LAK gives the Sn_Sb defect in tetragonal Ga3SbS4 in I4/mmm, No. 139 (1-in-4 replacement) a density of states within about 0.4 eV of the Fermi level of 0.368 states/eV per atom.
PBE+D3(BJ) predicts that In substituting for Zr in HfZrSnSe6 in P3m1 (1 in 4) has a lattice constant a of 3.780 Å, a lattice constant c of 18.02 Å, a mean distance from the doped site to its 6 nearest neighbours of 2.755 Å and a change in volume per atom of -0.243 %.
r2SCAN+rVV10 predicts that monoclinic ordered TiNiGe0.5Si0.5 in P2_1/m, No. 11 has a calculated band gap of 0.00 eV.
AM05 gives the (10-10) surface plane of L11 NiCu (5.7 Å thick film) a density of states within about 0.2 eV of the Fermi level of 1.212 states/eV per atom, a spin polarisation near the Fermi level of -56.94 % and a largest spin moment on one atom of 0.570 μB.